formula; symmetry; case; theory; remark; result
CuTiSn; P63mc; -; r2SCAN-L; -; volume 17 Å³ per atom
Ru; No. 166; -; r2SCAN+SOC; -; D(E) averaged from about 0.2 eV below to about 0.2 eV above E_F 0.839 states/eV per atom
BiTeF; No. 156; -; r2SCAN+D3(BJ); without LO-TO splitting; highest optical phonon frequency at Γ 177 cm⁻¹
ZnCo2HfGe2; No. 164; -; MACE-MPA-0 (machine-learned potential); -; formation energy per atom -0.3 eV/atom
BaInP; P3m1; -; HLE17; -; computed E_g^dir 1.007 eV
SnS2; Pbcn; -; rMS-RPBEl; -; volume 23 Å³ per atom
InAuPd2; No. 123; -; optPBE-vdW; -; min. optical phonon freq. at Γ (imag. as negative) 88.55 cm⁻¹
Cd3SnSeTe3; P4/mmm; -; OFR2; -; D(E) averaged from about 0.2 eV below to about 0.2 eV above E_F 0.217 states/eV per atom
Al6PAs5; No. 115; at 1 GPa; TM; -; computed E_g^dir 1.398 eV
ZnO; No. 108; -4.5% biaxial strain in the (110) plane, other dimensions held; CHGNet 0.3.0 (machine-learned potential); -; "E(ε) − E(0) 47.20 meV/atom; average in-plane stress (tensile positive) -13.61 GPa"
SnAgCuBaS3Se; No. 1; -; PBEsol+D3(BJ); -; hole conductivity effective mass (directional harmonic mean) 0.695 m0
CsY2TlTe4; P-6m2; -; SCAN; -; electron effective mass 0.55 m0
TiAs2; No. 181; -; r²SCAN; doubtful; D(E) averaged from about 0.2 eV below to about 0.2 eV above E_F 0.508 states/eV per atom
InTl3K2Br6; No. 5; -; HSE06; -; computed E_g^dir 3.292 eV
Sn3VO8; No. 71; -; optB86b-vdW+U; doubtful: it includes the strain energy of another functional's geometry; excess enthalpy over a mechanical mixture of P42/mnm SnO2 and P42/mnm VO2 -22.40 meV/atom
Al3In5Sb8; No. 160; -; r²SCAN; -; hole conductivity effective mass (directional harmonic mean) 0.107 m0